Calculated properties

With r²SCAN+rVV10, we obtain for the band of the umbrella of CH3 bonded to Al (2 modes per cell) at the reacting site after the step O-SiMe3* + AlMe3 → O-AlMe2* + SiMe4 (earlier: SiMe3(NMe2) binds at O-H and loses NMe2 as HNMe2) on (101) surface of α-cristobalite SiO2 with 4.9 Q³ silanols/nm² (1.6 nm² cell) (remark: such values missed their lab check in r2SCAN+rVV10; the product may have lower forms) a harmonic wavenumber of the band's lowest mode of 1204 cm-1 and a harmonic wavenumber of the band's highest mode of 1216 cm-1.